When a C atom (in C2H5S; bonded to 3 H and C) of reacted EtSH (split into C3H8S (with CH3 from the slab, with no bond to the surface) and H (on O)) on α-cristobalite SiO2(101) slab carrying 4.9 OCH3 per nm² of surface (0.61 nm⁻² coverage) is calculated with PBEsol ΔSCF on r2SCAN+rVV10 geometries (remark: not checked against measurements; other products may be lower), the shift in carbon 1s binding energy from that of C bonded to 3 H and C in ethyl mercaptan vapor is -1.05 eV.